Calculated properties

WAs [Pnma] ((001) in-plane biaxial strain of +3%) was studied in DFT-HSE06, where its density of states within about 0.2 eV of the Fermi level equals 0.298 states/eV per atom, its energy relative to the unstrained cell equals 21.35 meV/atom and its mean in-plane stress, positive in tension equals 6.661 GPa.

Within PET-OMAD-S (machine-learned potential), In$_5$Al$_2$N$_3$P$_4$ [R3m] is found to have a formation energy of -0.1 eV per atom.

Within revM06, C$_5$H$_8$Se$_3$ [C2/c] is found to have a computed smallest direct gap of 4.350 eV.

Within DFT-HSE06, MgCdZn4Se6 [P3m1] is found to have a formation energy of -0.9 eV per atom.

Hf2HgC [Cmcm] was studied in PET-OMAD-S (machine-learned potential), where its formation energy equals -0.7 eV per atom.

Within DFT-PBEsol, BaAg2CuF8 [I-4] is found to have a net magnetic moment of 0.1 μB per atom.

Within DFT-PBEsol, Y$_5$Se$_4$S [I4/mmm] (in the unit cell of La$_5$Se$_4$S) is found to have a density of states within about 0.2 eV of the Fermi level of 0.603 states/eV per atom.

Within LC-ωPBE, BeCd$_3$Te$_4$ [I$\bar{4}$2m] (+3.38% shear deformation between [100] and [001]) is found to have a computed band gap of 6.3 eV.

TaWCo$_6$ [Pmm2] ((001) in-plane biaxial strain of +2%) was studied in DFT-HSE06 (remark: doubtful: the cells may be in different spin or electronic states, so their differences needn't come from the stated change), where its density of states within about 0.2 eV of the Fermi level equals 0.324 states/eV per atom, its spin polarisation near the Fermi level equals 6.81 % and its largest spin moment on one atom equals 1.886 μB.

Within MS2, Mg5TeSe4 [Immm] is found to have a formation energy of -1.2 eV per atom.

Within TASK, Ga$_5$Al$_3$Se$_5$S$_3$ [P3m1] (6 GPa) is found to have a computed smallest direct gap of 2.783 eV.

HfTi3O8 [P422] was studied in DFT-HSE06, where its volume equals 10 Å³ per atom.